[TASK] O vacancy near the nitrided SiO2/4H-SiC interface (polar faces), SiO2/C-face 4H-SiC(000-1) after nitridation, within the amorphous SiO2 layer 5.4 Å from interface 2, bonded neighbors of the site: 2 Si (remark: one site in one model; one charge is only metastable; the carrier is trapped on other atoms nearby; its rebonding leaves an atom further out short of a bond; not converged with the cell's size; the same calculation in HSE06 missed its lab check): E_t − E_v (+2/+1), 4H-SiC = -0.09 eV
[HISS] silicon vacancy close to the interface between an Al2O3 overlayer and 4H-SiC(0001), d = 0.8 Å into 4H-SiC at interface 1 (Si face (0001) facing Al2O3), bonds to 3 C + 1 O (remark: one site in one model; a metastable level in HSE06; includes a wider rearrangement of the stack; a broken-symmetry spin state; the same calculation in HSE06 missed its lab check): E_t − E_v (-1/-2), 4H-SiC = 2.34 eV